Within r2SCAN meta-GGA, TaNb29O31 (space group P4) is found to have an energy of formation of -2.21 eV/atom. AgMg2AlS4 (space group I-42m) was studied in r2SCAN+rVV10, where its volume equals 21.7 Å³/atom. NdAc3Fe2Ga2O12 (space group R32, #155) was studied in HSE06 hybrid DFT, where its volume equals 12.2 Å³/atom. The (311) facet of ordered Ta1.5Nb0.5Ni (space group Fd-3m, #227) (spin-restricted) was studied in r2SCAN meta-GGA, where its surface energy equals 2.50 J/m2. Within r2SCAN meta-GGA, Hf5O2 (space group C2/c, #15) is found to have a bulk modulus of 168 GPa. Within r2SCAN+U, Ni4OF6 (space group P-1, #2) is found to have a volume of 11.1 Å³/atom. ScHf3N4 (space group Pm-3m) (face: (5 1 1)) was studied in r2SCAN meta-GGA, where its mean surface energy of the equilibrium shape equals 1.63 J/m², its share of the equilibrium shape on its main form of face equals 98 %, its flatness of the equilibrium shape equals 1, its elongation of the equilibrium shape equals 1, its sphericity of the equilibrium shape equals 0.81 and its formation energy of a 5 nm particle equals -1.833 eV per atom. Within r2SCAN meta-GGA, K2Cu3AlTe4 (space group C222) is found to have a net moment of 0.00 μB/atom.